Calculated properties

HSE06 hybrid DFT run on LuGaO3 (P63cm) finished: net magnetization = 0.00 μ_B/atom
r2SCAN meta-GGA run on orthorhombic BaCu2S2 finished: net magnetization = 0.00 μ_B/atom
r2SCAN meta-GGA run on Ca3Ta4O12 (Im-3m) finished: net magnetization = 0.00 μ_B/atom
r2SCAN meta-GGA run on ordered Sn0.75Si0.25O2 (Immm) finished: net magnetization = 0.00 μ_B/atom
r2SCAN meta-GGA run on Sc8C4N (R-3m) finished: net magnetization = 0.08 μ_B/atom
HSE06 hybrid DFT run on Sr3GeN3 (R-3) finished: net magnetization = 0.00 μ_B/atom
r2SCAN meta-GGA run on V4C3 (Cmmm) finished: net magnetization = 0.00 μ_B/atom
r2SCAN meta-GGA run on Fe4Ni5 (I4/mmm) finished: net magnetization = 1.64 μ_B/atom
r2SCAN meta-GGA run on Ti7Sn3O20 (Cmmm) finished: net magnetization = 0.00 μ_B/atom
HSE06 hybrid DFT run on brownmillerite-type dicalcium aluminate finished: net magnetization = 0.00 μ_B/atom
r2SCAN meta-GGA run on La2SnSe (R-3m) finished: net magnetization = 0.00 μ_B/atom
r2SCAN meta-GGA run on Sc3GeTe2 (R-3m) finished: net magnetization = 0.00 μ_B/atom
HSE06+D3 run on IrTe6Cl3 (R-3c) finished: net magnetization = 0.00 μ_B/atom
r2SCAN meta-GGA run on SrLa2WO7 (P21/c) finished: net magnetization = 0.00 μ_B/atom
r2SCAN meta-GGA run on La3CdO (Pm-3m) finished: net magnetization = 0.00 μ_B/atom
r²SCAN+rVV10 run on Zr3AlO (Cmcm) finished: net magnetization = 0.00 μ_B/atom